Simulation summary

hybrid DFT (HSE06) gives La2InSe4Cl in Pbam a calculated band gap of 1.58 eV.

hybrid DFT (HSE06) gives AuGeAs in C2 a calculated band gap of 0.45 eV.

DFT (r2SCAN) gives Cr3Zn2C in P-3m1 a calculated band gap of 0.00 eV.

an optimally tuned hybrid with spin-orbit coupling gives KAs2BrCl6 in Ima2 a calculated band gap of 5.43 eV.

r2SCAN+U gives Li5Fe3F12 in P1 a calculated band gap of 0.74 eV.

DFT (r2SCAN) gives ScFe3B2 in P6/mmm a calculated band gap of 0.00 eV.

DFT (r2SCAN) gives WON in P21/c a calculated band gap of 0.00 eV.

DFT (r2SCAN) gives Mg(OH)2·H2O in Cc a calculated band gap of 5.55 eV.

hybrid DFT (HSE06) predicts that Cs2AgScF6 in Fm-3m has a calculated band gap of 5.72 eV.

hybrid DFT (HSE06) predicts that La2CuAlO6 in R-3 has a calculated band gap of 2.46 eV.

hybrid DFT (HSE06) gives LuAgF4 in P-6 a calculated band gap of 4.50 eV.

r2SCANh predicts that SrGaGeH in P3m1 has a calculated band gap of 1.21 eV.

hybrid DFT (HSE06) gives K3Ag3BiSb in R3m a calculated band gap of 1.65 eV.

HSE06+D3 gives SrMg2Br6 in P-31m a calculated band gap of 5.38 eV.

DFT (PBE) gives MnNiRh3Ga3 in R-3m a calculated band gap of 0.00 eV.

hybrid DFT (HSE06) gives zinc blende CoN a calculated band gap of 0.00 eV.